Calculated properties

| Compound | Space group | Case | Functional | Remark | Result |
|---|---|---|---|---|---|
| rhombohedral BaTiO3 | R3m | interstitial N, with the pure elements as reservoirs | HSE06 | a lower state may be missing; an unsure finite-size correction; not checked against measurements | formation energy (charge +5, Fermi level at VBM) -2.68 eV |
| rhombohedral Bi2Te3 | R-3m | Be incorporated on the Bi sublattice, under the most favourable growth conditions for the dopant, Δμ_Be = -0.92 eV and Δμ_Bi = -0.67 eV relative to the elemental phases | r2SCAN+rVV10 with HSE06 band edges + a hydrogenic model with r2SCAN's band mass | not checked against measurements | formation energy (charge 0, Fermi level at VBM) 1.27 eV |
| 2H-MoSe2 | P63/mmc | Be on Mo's site, in the growth that favours it most, with chemical potentials relative to the elements of -1.88 eV for Be and -2.27 eV for Mo | r2SCAN+rVV10 with HSE06 band edges | the defect may not keep this charge in a larger cell; not checked against measurements | formation energy (charge +2, Fermi level at VBM) 4.35 eV |
| bixbyite Sc2O3 | - | Li incorporated on the Sc sublattice, Wyckoff 8a site with 6 O neighbours, mean distance 2.12 Å, under the most favourable growth conditions, Δμ_Li = -2.8 eV and Δμ_Sc = -8.01 eV relative to the elemental phases | r2SCAN with HSE06 band edges | not checked against measurements | formation energy (charge +2, Fermi level at VBM) 2.27 eV; formation energy (charge +1, Fermi level at VBM) 3.27 eV; formation energy (charge 0, Fermi level at VBM) 4.21 eV; formation energy (charge -2, Fermi level at VBM) 6.16 eV; formation energy (EF = Eg/2) 0.47 eV |
| ordered Mg0.125Zn0.875Se | F-43m | Sb incorporated on the Se sublattice, site 16e of an ordered alloy, 4 Zn neighbours, ⟨d⟩ = 2.47 Å, most favourable growth regime, elemental-referenced chemical potentials of -0.15 eV (Sb) and -1.7 eV (Se) | r2SCAN with HSE06 band edges | an unsure finite-size correction; not checked against measurements | formation energy (charge +3, Fermi level at VBM) 0.88 eV |
| zircon-type ZrSiO4 | - | interstitial Ru atom, chemical potentials referenced to the elemental phases | HSE06 | a lower state may be missing; a hybrid suits this metal reservoir poorly; not checked against measurements | formation energy (charge 0, Fermi level at VBM) 6.01 eV; formation energy (charge -2, Fermi level at VBM) 16.16 eV |
| ordered Mg0.25Zn0.75Se | P-43m | Sb incorporated on the Se sublattice, ordered alloy, at the chemical-potential limit that minimizes the defect formation energy, μ_Sb = -0.15 eV and μ_Se = -1.7 eV referenced to the elements | r2SCAN with HSE06 band edges | not checked against measurements | formation energy (charge +3, Fermi level at VBM) 0.33 eV; formation energy (charge +2, Fermi level at VBM) 0.58 eV; formation energy (charge +1, Fermi level at VBM) 0.79 eV; formation energy (charge 0, Fermi level at VBM) 1.38 eV; formation energy (charge -1, Fermi level at VBM) 2.72 eV; formation energy (EF = Eg/2) 1.38 eV |
| polar orthorhombic ZrO2 | - | Rh incorporated on the Zr sublattice, under the most favourable growth conditions for the dopant, Δμ_Rh = -0.32 eV and Δμ_Zr = -8.63 eV relative to the elemental phases | r2SCAN with HSE06 band edges | not checked against measurements | formation energy (charge -4, Fermi level at VBM) 16.06 eV |
| rhombohedral MoS2 | - | Ag incorporated on the Mo sublattice, chemical potentials referenced to the elemental phases | HSE06 | a lower state may be missing; a hybrid suits this metal reservoir poorly; not checked against measurements | formation energy (charge -2, Fermi level at VBM) 8.88 eV |
| rock-salt PbSe | Fm-3m | H on Se's site, in the growth that favours it most, with chemical potentials relative to the elements of -0.71 eV for H and -1.33 eV for Se | r2SCAN+rVV10 with HSE06 band edges + a hydrogenic model with r2SCAN's band mass | not checked against measurements | formation energy (charge 0, Fermi level at VBM) 2.18 eV |
| Si2CN4 | Aea2 | Ba incorporated on the Si sublattice, Δμ_Ba = -3.73 eV, Δμ_Si = -2.98 eV, relative to the elemental phases | r2SCAN with HSE06 band edges | the host itself is unstable; the chemical potentials are unsure; not converged with the cell's size; not checked against measurements | formation energy (charge 0, Fermi level at VBM) 5.35 eV; formation energy (charge -1, Fermi level at VBM) 6.71 eV; formation energy (charge -2, Fermi level at VBM) 8.88 eV; formation energy (EF = Eg/2) 3.11 eV |
| zinc-blende GaSb | F-43m | Bi incorporated on the Sb sublattice, under the most favourable growth conditions for the dopant, Δμ_Bi = 0 eV and Δμ_Sb = -0.42 eV relative to the elemental phases | r2SCAN+rVV10 with HSE06 band edges | an unsure finite-size correction; not checked against measurements | formation energy (charge 0, Fermi level at VBM) 0.06 eV; formation energy (EF = Eg/2) 0.06 eV |
| paraguanajuatite (Bi2Se3) | - | Hf incorporated on the Bi sublattice, under the most favourable growth conditions for the dopant, Δμ_Hf = -3.17 eV and Δμ_Bi = 0 eV relative to the elemental phases | r2SCAN+rVV10 with HSE06 band edges | not checked against measurements | formation energy (charge +1, Fermi level at VBM) -0.29 eV; formation energy (EF = Eg/2) 0.11 eV |
| ordered Ga0.5Al0.5Sb | P-4m2 | Ir incorporated on the Ga sublattice, ordered alloy, at the chemical-potential limit that minimizes the defect formation energy, μ_Ir = -1.59 eV and μ_Ga = -0.41 eV referenced to the elements | r2SCAN+rVV10 with HSE06 band edges | not checked against measurements | formation energy (charge -1, Fermi level at VBM) 4.25 eV; formation energy (charge -2, Fermi level at VBM) 5.52 eV; formation energy (charge -3, Fermi level at VBM) 7.20 eV |
| 1T-HfS2 | - | Rh incorporated on the Hf sublattice, under the most favourable growth conditions for the dopant, Δμ_Rh = -1.17 eV and Δμ_Hf = -4.82 eV relative to the elemental phases | r2SCAN+rVV10 with HSE06 band edges | not checked against measurements | formation energy (charge -1, Fermi level at VBM) 1.79 eV; formation energy (EF = Eg/2) 0.86 eV |
| cubic La2O3 | Ia-3 | Sn on La's site, on the 8a site with 6 O neighbours at a mean 2.45 Å, in the growth that favours it most, with chemical potentials relative to the elements of 0 eV for Sn and -4.47 eV for La | r2SCAN with HSE06 band edges | not checked against measurements | formation energy (charge +1, Fermi level at VBM) -1.74 eV; formation energy (charge 0, Fermi level at VBM) 2.17 eV; formation energy (charge -1, Fermi level at VBM) 4.80 eV; formation energy (charge -2, Fermi level at VBM) 9.40 eV; formation energy (charge -3, Fermi level at VBM) 13.84 eV; formation energy (EF = Eg/2) 0.72 eV |